When the band of the antisymmetric Si-H stretch of SiH2 bonded to two O (one mode per cell) at the reacting site after the step O-SiH3* + H2O → O-SiH2(OH)* + H2 (earlier: SiH3(NiPr2) binds at O-H and loses NiPr2 as HNiPr2) on amorphous InGaZnO₄ with 6.9 OH/nm² (1.2 nm² cell) is calculated with r²SCAN+rVV10 (remark: one small patch, and a learned potential made the glass; the product may have lower forms), the mean length of the stretching bonds is 1.498 Å and the Cartesian force constant between the bond's two atoms (along the bond) is 14.5 eV/Å².
When the reaction Co(tmeda)(CH3)Cl* + H* → Co(tmeda)Cl* + CH4* on Co(0001) (tmeda: tetramethylethylenediamine) is calculated with harmonic transition-state theory on rev-vdW-DF2 (remark: this method missed its lab check on barriers; the barrier may be far too high, as the path may not begin at the reactant's lowest pose; only an estimate, as no saddle converged; further bonds break past the saddle), the log10 of the forward rate constant in s⁻¹ (200 °C, per site at unit coverages) is -3.7, the log10 of the forward rate constant in s⁻¹ (300 °C, per site at unit coverages) is -0.9 and the log10 of the forward rate constant in s⁻¹ (400 °C, per site at unit coverages) is 1.1.
We ran CCSD(T)//ωB97X-D3(BJ) on the gas-phase dissociative ionization e⁻ + SbH(NEtMe)2 → SbH(NEtMe)⁺ + NEtMe + 2 e⁻ (remark: not checked against measurements) and found that its thermochemical threshold energy at 0 K is 8.78 eV.
We ran r²SCAN+rVV10 on rev-vdW-DF2 geometries on an ordered monolayer of the thiol C4H10S (R-SH → RS* + ½ H2, R = butyl) on bare θ-TaN(0001), ending in Ta (3.84 molecules per nm², 2 per cell) (remark: not checked against measurements; the uncoated surface has a lower, rebuilt form) and found that its reaction energy per molecule (from the uncoated surface and the gas, negative if favourable) is -3.46 eV.